Calculated properties

cubic intermetallic NdMg2Ag [Fm-3m] by RPBE -> adsorption energy of H by RPBE -0.677 eV
Sc5GeTe5 [C2/m], (010) surface by RPBE -> adsorption energy of H by RPBE 0.37 eV
(100)-oriented antiperovskite OSnSr3 surface, slab: large by RPBE -> adsorption energy of H by RPBE -0.77 eV
(112)-oriented tetragonal AsGeLaNi2 surface [P4/nmm] by RPBE -> adsorption energy of H by RPBE -0.43 eV, adsorption energy of CH3 by RPBE 0.70 eV, adsorption energy of H less that of CH3 by RPBE -1.14 eV
(001)-oriented tetragonal lanthanum palladium germanide La2Pd5Ge2 surface [P4/mmm] by RPBE -> adsorption energy of H by RPBE -0.34 eV, adsorption energy of S by RPBE -2.065 eV, adsorption energy of H less that of S by RPBE 1.72 eV
(110)-oriented tetragonal intermetallic ZrNbCu surface [P4/nmm] by RPBE -> adsorption energy of H by RPBE -0.87 eV, adsorption energy of OH by RPBE -1.66 eV, adsorption energy of H less that of OH by RPBE 0.79 eV
orthorhombic AsS2Y3 [Immm] by RPBE -> adsorption energy of H by RPBE 0.32 eV, adsorption energy of OH by RPBE -1.23 eV, adsorption energy of H less that of OH by RPBE 1.55 eV
(0001)-oriented trigonal intermetallic CaAu6Bi2 surface [P3m1] by RPBE -> adsorption energy of H by RPBE 0.07 eV